Computed values

Compound, Space group, Case, Method, Computed E_g [eV]
ordered AlP0.125As0.625Sb0.25, #160, under biaxial strain of +1% in the (11-20) plane, r2SCAN+D3(BJ), 0.68